crystal & symmetry & case & theory & remark & result \\
\hline
Pt2SeS & P42 & - & HSE06 & - & alloy formation enthalpy from the P42/m parent compounds PtS and PtSe 33.02 meV/atom \\
NiAl$_5$ & I4/mcm, no. 140 & neutral Al-on-Ni antisite defect, in the nickel-rich limit, using a cell of 48 atoms & TPSS & doubtful: it includes the strain energy of another functional's geometry & energy of formation 3.0 eV \\
AgIn5 & P4/mmm & (110) surface, 6.9 Å film & rMS-RPBEl & - & vacuum work function 3.9 eV \\
CuF3 & - & sheet & PBEsol & doubtful & vacuum work function 8.9 eV \\
CsSrF3 & Pm-3m & S substituting for F, 1 in 21 & PBEsol & doubtful: two programs disagree under PBEsol & highest spin magnetic moment among all atomic sites 0.755 μB \\
Au2CuSn4 & C2/m & - & PET-OMAD-S (machine-learned potential) & - & formation energy per atom -0.1 eV/atom \\
RhAsTe & - & thin film exposing the (001) face, ca. 12 Å thick, outermost arsenic exchanged for phosphorus & PBEsol & - & mean distance to the closest neighbouring atom 2.449 angstrom; separation of the outermost nuclei along the surface normal 10.80 angstrom; distance from a substituent to the closest unsubstituted atom of the slab 2.271 angstrom \\
CrPd$_3$Au & C2/c, no. 15 & (001)-oriented surface, 6.8 Å thick film & MACE-MPA-0 (machine-learned potential) & not the ground state & surface energy per unit area 1.2 J/m² \\
ScIrGa$_2$ & P2$_1$/m, no. 11 & - & r2SCAN+SOC & - & near-Fermi-level density of states (DOS, window half-width ≈ 0.4 eV) 0.514 states/eV per atom \\
dipotassium ditelluride & P6$_3$/mmc, no. 194 & Sb on the Te site, sublattice concentration 1/16 & HSE06 & doubtful & theoretical widest gap in the density of states around E$_F$ 0.721 eV; theoretical energy gap between occupied and unoccupied states 0.721 eV \\
B-diniobium pentoxide & C2/c, no. 15 & Lu on the Nb site, sublattice concentration 1/8 & PBEsol & - & net spin magnetization integrated over the cell 2 μB; highest spin magnetic moment among all atomic sites 0.586 μB \\
YScAg$_4$ & Cmmm, no. 65 & - & MACE-MPA-0 (machine-learned potential) & - & volume 20 Å³ per atom \\
AgIn$_2$ & Fm$\bar{3}$m, no. 225 & neutral O interstitial, in the silver-rich limit, using a cell of 24 atoms & HSE06 & doubtful: it includes the strain energy of another functional's geometry & energy of formation -0.6 eV \\
Ba$_2$NiCu & R3m, no. 160 & - & r²SCAN & - & volume 34 Å³ per atom \\
MgHgTe$_2$ & Pmn2$_1$, no. 31 & (100)-oriented surface, 9.2 Å thick film & HISS+SOC & - & VBM depth below vacuum 5.9 eV \\
ScZrPtPd & F$\bar{4}$3m, no. 216 & (110)-oriented surface, 9.3 Å thick film & r2SCAN+SOC & - & near-Fermi-level density of states (DOS, window half-width ≈ 0.2 eV) 0.804 states/eV per atom \\